Calculated properties

Crystal  Space group  System  Theory  Energy of substitution [eV]
CoRh2O4  I41/amd  Ga dopant on a Co site (GaCo), 1/4 substitution  GGA-PBEsol  -1.42